Simulation summary

Crystal  Case  Functional  Remark  ²H C_Q [MHz]  Electric field gradient asymmetry parameter
amorphous oxide with a metal composition of In:Ga:Zn = 4:1:1  H atom (of a hydroxyl; nearest O at 0.980 and 1.96 Å; its O has Ga at 1.92 Å (which has 5 O), In at 2.08 Å (5 O)) at interstitial H (charge +1; as a hydroxyl; nearest metals Zn at 2.3 Å, Ga at 2.5 Å, In at 2.6 Å, In at 3.4 Å and In at 3.4 Å)  HSE06 on r²SCAN geometries  such values missed their lab check, which had only other elements; a learned potential made the glass; includes a lasting rearrangement of the glass  0.246  0.09
a-In-Ga-O (cation ratio In:Ga = 2:1)  H atom (neighbours In at 1.93 Å (which has 5 O), In at 1.94 Å (4 O); nearest O at 2.42 and 2.58 Å) at interstitial H (charge -1; as H on metal; nearest metals In at 1.9 Å, In at 1.9 Å, Ga at 2.3 Å, In at 3.2 Å and Ga at 3.3 Å)  r²SCAN  such values missed their lab check, which had only other elements; a learned potential made the glass; usually not the lowest form at this charge  0.056  0.30
amorphous In-Ga-Zn oxide (In:Ga:Zn = 2:1:2)  H atom (neighbours Zn at 1.63 Å (which has 3 O), In at 1.89 Å (4 O); nearest O at 2.81 and 2.86 Å) at interstitial H (charge -1; as H on metal; nearest metals Zn at 1.6 Å, In at 1.9 Å, Ga at 3.4 Å, Zn at 3.5 Å and Zn at 3.5 Å)  LAK on r²SCAN geometries  such values missed their lab check, which had only other elements; a learned potential made the glass; usually not the lowest form at this charge  0.071  0.31
amorphous oxide with a metal composition of In:Ga:Zn = 3:2:1  H atom (neighbours Ga at 1.79 Å (which has 4 O), In at 2.02 Å (5 O); nearest O at 2.49 and 2.56 Å) at an O vacancy holding one H (charge +1; as H on metal; the missing O was bonded to 1 In, 1 Ga and 1 Zn; nearest metals Ga at 1.8 Å, In at 2.1 Å, Zn at 2.3 Å, Ga at 3.1 Å and In at 3.7 Å)  r²SCAN  such values missed their lab check, which had only other elements; a learned potential made the glass  0.036  0.74
a-In-Ga-O (cation ratio In:Ga = 1:2)  H atom (neighbours Ga at 1.80 Å (which has 4 O), In at 1.96 Å (5 O), In at 2.10 Å (5 O); nearest O at 2.40 and 2.40 Å) at interstitial H (charge -1; as H on metal; nearest metals Ga at 1.8 Å, In at 2.0 Å, In at 2.1 Å, Ga at 3.0 Å and Ga at 3.6 Å)  HSE06 on r²SCAN geometries  such values missed their lab check, which had only other elements; a learned potential made the glass; usually not the lowest form at this charge; the sign means little, as η is near 1  0.047  0.93
amorphous In-Ga-Zn oxide (In:Ga:Zn = 2:1:3)  H atom (neighbours Ga at 1.59 Å (which has 3 O); nearest O at 2.56 and 2.75 Å) at an O vacancy holding one H (charge -1; as H on metal; the missing O was bonded to 2 In and 1 Ga; nearest metals Ga at 2.0 Å, In at 2.4 Å, In at 2.4 Å, Zn at 3.1 Å and Ga at 3.1 Å)  LAK on r²SCAN geometries  such values missed their lab check, which had only other elements; a learned potential made the glass; it may ionize in a larger cell; metals trap two of the electrons, and in HSE06 such forms are almost never as stable as charge +1; includes a lasting rearrangement of the glass  0.075  0.10
a-Ga-Zn-O (cation ratio Ga:Zn = 1:2)  H atom (of a hydroxyl; nearest O at 0.990 and 1.73 Å; its O has Zn at 1.96 Å (which has 4 O), Zn at 2.02 Å (4 O), Zn at 2.27 Å (4 O)) at interstitial H (charge +1; as a hydroxyl; nearest metals Zn at 2.3 Å, Zn at 2.5 Å, Ga at 2.6 Å, Zn at 2.8 Å and Ga at 2.9 Å)  LAK on r²SCAN geometries  such values missed their lab check, which had only other elements; a learned potential made the glass; includes a lasting rearrangement of the glass  0.219  0.01
a-In-Ga-O (cation ratio In:Ga = 1:5)  H atom (neighbours Ga at 1.54 Å (which has 3 O); nearest O at 2.59 and 2.77 Å) at an O vacancy holding one H (charge -1; as H on metal; the missing O was bonded to 1 In and 2 Ga; nearest metals Ga at 1.7 Å, In at 1.9 Å, Ga at 2.1 Å, Ga at 3.1 Å and Ga at 3.6 Å)  HSE06 on r²SCAN geometries  such values missed their lab check, which had only other elements; a learned potential made the glass; metals trap two of the electrons, and in HSE06 such forms are almost never as stable as charge +1  0.081  0.01
a-Ga-Zn-O (cation ratio Ga:Zn = 2:1)  H atom (neighbours Ga at 1.60 Å (which has 3 O), Zn at 1.91 Å (3 O); nearest O at 2.66 and 2.72 Å) at an O vacancy holding one H (charge +1; as H on metal; the missing O was bonded to 2 Ga and 2 Zn; nearest metals Ga at 2.2 Å, Zn at 2.4 Å, Ga at 2.4 Å, Zn at 2.6 Å and Ga at 3.5 Å)  HSE06 on r²SCAN geometries  such values missed their lab check, which had only other elements; a learned potential made the glass  0.070  0.28
amorphous oxide with a metal composition of In:Ga:Zn = 1:1:4  H atom (neighbours Zn at 1.86 Å (which has 4 O), In at 1.91 Å (5 O), Zn at 2.17 Å (4 O); nearest O at 2.52 and 2.57 Å) at interstitial H (charge -1; as H on metal; nearest metals Zn at 1.9 Å, In at 1.9 Å, Zn at 2.2 Å, Zn at 2.5 Å and Zn at 3.2 Å)  HSE06 on r²SCAN geometries  such values missed their lab check, which had only other elements; a learned potential made the glass; usually not the lowest form at this charge; includes a lasting rearrangement of the glass  -0.031  0.75
amorphous In2O3  H atom (of a hydroxyl; nearest O at 0.989 and 1.73 Å; its O has In at 2.15 Å (which has 5 O), In at 2.17 Å (5 O), In at 2.52 Å (6 O)) at an O vacancy holding two H (charge +2; as one H on metal and a hydroxyl; the missing O was bonded to 4 In; nearest metals In at 2.0 Å, In at 2.3 Å, In at 2.4 Å, In at 2.9 Å and In at 4.0 Å)  r²SCAN  such values missed their lab check, which had only other elements; a learned potential made the glass  0.221  0.09
a-Ga-Zn-O (cation ratio Ga:Zn = 1:5)  H atom (neighbours Zn at 1.68 Å (which has 3 O), Zn at 1.90 Å (3 O), Zn at 2.09 Å (4 O); nearest O at 2.65 and 2.95 Å) at an O vacancy holding one H (charge +1; as H on metal; the missing O was bonded to 1 Ga and 3 Zn; nearest metals Zn at 1.7 Å, Zn at 2.1 Å, Zn at 2.2 Å, Ga at 3.0 Å and Zn at 3.4 Å)  LAK on r²SCAN geometries  such values missed their lab check, which had only other elements; a learned potential made the glass  0.054  0.30
a-In-Zn-O (cation ratio In:Zn = 1:5)  H atom (neighbours Zn at 1.74 Å (which has 3 O), In at 2.00 Å (5 O); nearest O at 2.67 and 2.87 Å) at an O vacancy holding one H (charge +1; as H on metal; the missing O was bonded to 2 In and 1 Zn; nearest metals Zn at 2.0 Å, In at 2.1 Å, In at 2.5 Å, Zn at 2.8 Å and Zn at 3.2 Å)  HSE06 on r²SCAN geometries  such values missed their lab check, which had only other elements; a learned potential made the glass  0.057  0.17
a-In-Zn-O (cation ratio In:Zn = 1:2)  H atom (of a hydroxyl; nearest O at 1.000 and 1.74 Å; its O has Zn at 1.92 Å (which has 4 O), Zn at 2.04 Å (4 O), In at 2.35 Å (6 O)) at interstitial H (charge -1; as a hydroxyl; nearest metals Zn at 2.3 Å, Zn at 2.4 Å, In at 2.8 Å, Zn at 3.0 Å and In at 3.0 Å)  LAK on r²SCAN geometries  such values missed their lab check, which had only other elements; a learned potential made the glass; it may ionize in a larger cell; metals trap two of the electrons, and in HSE06 such forms are almost never as stable as charge +1  0.193  0.07
amorphous oxide with a metal composition of In:Ga:Zn = 1:2:1  H atom (neighbours Ga at 1.60 Å (which has 4 O), In at 2.08 Å (5 O); nearest O at 2.51 and 2.54 Å) at interstitial H (charge -1; as H on metal; nearest metals Ga at 1.6 Å, In at 2.1 Å, Zn at 2.9 Å, Zn at 3.4 Å and Zn at 3.4 Å)  LAK on r²SCAN geometries  such values missed their lab check, which had only other elements; a learned potential made the glass; usually not the lowest form at this charge; includes a lasting rearrangement of the glass  0.093  0.07
amorphous oxide with a metal composition of In:Ga:Zn = 5:1:6  H atom (neighbours Zn at 1.60 Å (which has 3 O), In at 1.96 Å (4 O); nearest O at 2.53 and 2.81 Å) at an O vacancy holding one H (charge -1; as H on metal; the missing O was bonded to 3 In and 1 Zn; nearest metals Zn at 1.7 Å, In at 1.9 Å, In at 2.7 Å, Zn at 3.1 Å and In at 3.2 Å)  r²SCAN  such values missed their lab check, which had only other elements; a learned potential made the glass; metals trap two of the electrons, and in HSE06 such forms are almost never as stable as charge +1  0.081  0.07
a-In-Ga-O (cation ratio In:Ga = 1:1)  H atom (of a hydroxyl; nearest O at 1.014 and 1.57 Å; its O has Ga at 1.87 Å (which has 4 O), Ga at 1.88 Å (4 O)) at interstitial H (charge +1; as a hydroxyl; nearest metals Ga at 2.3 Å, Ga at 2.4 Å, Ga at 2.7 Å, Ga at 2.8 Å and In at 2.9 Å)  r²SCAN  such values missed their lab check, which had only other elements; a learned potential made the glass  0.162  0.18
a-In-Zn-O (cation ratio In:Zn = 5:1)  H atom (of a hydroxyl; nearest O at 1.002 and 1.73 Å; its O has In at 2.14 Å (which has 4 O), In at 2.20 Å (5 O), In at 2.58 Å (6 O)) at an O vacancy holding two H (charge +2; as one H on metal and a hydroxyl; the missing O was bonded to 3 In; nearest metals In at 1.9 Å, In at 2.2 Å, In at 2.7 Å, In at 3.1 Å and In at 3.3 Å)  HSE06 on r²SCAN geometries  such values missed their lab check, which had only other elements; a learned potential made the glass  0.189  0.03
amorphous oxide with a metal composition of In:Ga:Zn = 10:1:1  H atom (neighbours Ga at 1.59 Å (which has 3 O), Ga at 1.92 Å (4 O); nearest O at 2.36 and 2.48 Å) at an O vacancy holding two H (charge 0; as two H on metals; the missing O was bonded to 2 Ga and 1 Zn; nearest metals Ga at 1.6 Å, Ga at 2.1 Å, Zn at 2.1 Å, Ga at 3.2 Å and In at 3.5 Å)  HSE06 on r²SCAN geometries  such values missed their lab check, which had only other elements; a learned potential made the glass; includes a lasting rearrangement of the glass  0.087  0.12
amorphous oxide with a metal composition of In:Ga:Zn = 3:1:2  H atom (neighbours Zn at 1.67 Å (which has 3 O), In at 1.96 Å (5 O); nearest O at 2.42 and 2.65 Å) at an O vacancy holding one H (charge -1; as H on metal; the missing O was bonded to 1 In and 2 Zn; nearest metals Zn at 1.8 Å, In at 1.9 Å, Zn at 1.9 Å, In at 3.1 Å and Ga at 3.5 Å)  LAK on r²SCAN geometries  such values missed their lab check, which had only other elements; a learned potential made the glass; it may ionize in a larger cell; metals trap two of the electrons, and in HSE06 such forms are almost never as stable as charge +1; the sign means little, as η is near 1  0.040  0.91
amorphous In-Zn oxide (In:Zn = 2:1)  H atom (neighbours In at 1.79 Å (which has 5 O), In at 2.31 Å (5 O); nearest O at 2.31 and 2.58 Å) at an O vacancy holding two H (charge 0; as two H on metals; the missing O was bonded to 4 In; nearest metals In at 1.9 Å, In at 2.1 Å, In at 2.4 Å, In at 2.6 Å and In at 3.4 Å)  HSE06 on r²SCAN geometries  such values missed their lab check, which had only other elements; a learned potential made the glass  0.044  0.30
non-crystalline Ga2O3  H atom (neighbours Ga at 1.59 Å (which has 4 O), Ga at 2.01 Å (4 O); nearest O at 2.35 and 2.37 Å) at an O vacancy holding one H (charge -1; as H on metal; the missing O was bonded to 3 Ga; nearest metals Ga at 1.5 Å, Ga at 1.7 Å, Ga at 2.0 Å, Ga at 3.1 Å and Ga at 3.3 Å)  r²SCAN  such values missed their lab check, which had only other elements; a learned potential made the glass; metals trap two of the electrons  0.057  0.49
a-In-Zn-O (cation ratio In:Zn = 1:3)  H atom (of a hydroxyl; nearest O at 0.979 and 1.96 Å; its O has Zn at 2.06 Å (which has 4 O), Zn at 2.07 Å (4 O), In at 2.18 Å (6 O)) at interstitial H (charge +1; as a hydroxyl; nearest metals Zn at 2.3 Å, Zn at 2.5 Å, Zn at 2.5 Å, Zn at 2.5 Å and In at 2.6 Å)  HSE06 on r²SCAN geometries  such values missed their lab check, which had only other elements; a learned potential made the glass  0.253  0.05
InGaZnO4 (amorphous, low density, 5.24 g/cm³)  H atom (neighbours Ga at 1.59 Å (which has 3 O), Zn at 1.81 Å (2 O); nearest O at 2.75 and 2.79 Å) at an O vacancy with one H 2.5 Å away (charge -1; as H on metal; the missing O was bonded to 1 In and 2 Zn; the metals nearest to the vacant site are Zn at 1.2 Å, In at 1.9 Å, Zn at 2.8 Å, Ga at 3.1 Å and Ga at 3.4 Å)  LAK on r²SCAN geometries  such values missed their lab check, which had only other elements; a learned potential made the glass; metals trap two of the electrons, and in HSE06 such forms are almost never as stable as charge +1  0.069  0.43
amorphous oxide with a metal composition of In:Ga:Zn = 1:3:6  H atom (of a hydroxyl; nearest O at 1.005 and 1.71 Å; its O has Ga at 1.92 Å (which has 4 O), Zn at 2.05 Å (4 O), Zn at 2.16 Å (4 O)) at an O vacancy holding two H (charge +2; as one H on metal and a hydroxyl; the missing O was bonded to 4 Zn; nearest metals Zn at 1.8 Å, Zn at 2.1 Å, Zn at 2.7 Å, Zn at 2.9 Å and Ga at 3.5 Å)  LAK on r²SCAN geometries  such values missed their lab check, which had only other elements; a learned potential made the glass  0.181  0.01
a-Ga-Zn-O (cation ratio Ga:Zn = 1:1)  H atom (neighbours Ga at 1.63 Å (which has 3 O), Zn at 1.97 Å (3 O); nearest O at 2.82 and 2.82 Å) at an O vacancy holding two H (charge 0; as two H on metals; the missing O was bonded to 2 Ga and 1 Zn; nearest metals Ga at 1.8 Å, Zn at 2.0 Å, Zn at 3.0 Å, Zn at 3.1 Å and Ga at 3.2 Å)  LAK on r²SCAN geometries  such values missed their lab check, which had only other elements; a learned potential made the glass; includes a lasting rearrangement of the glass  0.070  0.15
amorphous oxide with a metal composition of In:Ga:Zn = 5:1:3  H atom (neighbours Zn at 1.68 Å (which has 4 O), In at 1.89 Å (5 O); nearest O at 2.40 and 2.60 Å) at interstitial H (charge -1; as H on metal; nearest metals Zn at 1.7 Å, In at 1.9 Å, Zn at 2.6 Å, In at 3.2 Å and In at 3.3 Å)  HSE06 on r²SCAN geometries  such values missed their lab check, which had only other elements; a learned potential made the glass; usually not the lowest form at this charge; includes a lasting rearrangement of the glass  0.066  0.28
amorphous oxide with a metal composition of In:Ga:Zn = 1:3:2  H atom (neighbours Ga at 1.55 Å (which has 3 O); nearest O at 2.49 and 2.52 Å) at an O vacancy with one H 3.9 Å away (charge -1; as H on metal; the missing O was bonded to 2 Ga and 1 Zn; the metals nearest to the vacant site are Zn at 1.2 Å, Ga at 1.8 Å, Ga at 2.2 Å, Zn at 3.1 Å and Zn at 3.6 Å)  LAK on r²SCAN geometries  such values missed their lab check, which had only other elements; a learned potential made the glass; metals trap two of the electrons, and in HSE06 such forms are almost never as stable as charge +1; includes a lasting rearrangement of the glass  0.080  0.09
amorphous In-Ga-Zn oxide (In:Ga:Zn = 3:1:1)  H atom (neighbours Zn at 1.92 Å (which has 4 O), In at 1.95 Å (5 O), In at 2.11 Å (5 O); nearest O at 2.39 and 2.39 Å) at interstitial H (charge -1; as H on metal; nearest metals Zn at 1.9 Å, In at 1.9 Å, In at 2.1 Å, In at 3.1 Å and In at 3.2 Å)  r²SCAN  such values missed their lab check, which had only other elements; a learned potential made the glass; usually not the lowest form at this charge; includes a lasting rearrangement of the glass  -0.027  0.65
amorphous In-Ga-Zn oxide (In:Ga:Zn = 2:3:1)  H atom (neighbours Ga at 1.53 Å (which has 3 O); nearest O at 2.26 and 2.64 Å) at an O vacancy with one H 3.0 Å away (charge -1; as H on metal; the missing O was bonded to 2 Ga and 1 Zn; the metals nearest to the vacant site are Zn at 1.8 Å, In at 2.0 Å, In at 2.5 Å, Ga at 3.3 Å and Ga at 3.5 Å)  LAK on r²SCAN geometries  such values missed their lab check, which had only other elements; a learned potential made the glass; metals trap two of the electrons, and in HSE06 such forms are almost never as stable as charge +1; includes a lasting rearrangement of the glass  0.089  0.05
a-In-Zn-O (cation ratio In:Zn = 1:1)  H atom (neighbours Zn at 1.64 Å (which has 3 O), Zn at 1.65 Å (3 O); nearest O at 2.45 and 2.72 Å) at interstitial H (charge -1; as H on metal; nearest metals Zn at 1.6 Å, Zn at 1.7 Å, In at 3.3 Å, Zn at 3.5 Å and In at 3.6 Å)  r²SCAN  such values missed their lab check, which had only other elements; a learned potential made the glass; usually not the lowest form at this charge; the sign means little, as η is near 1  0.050  0.99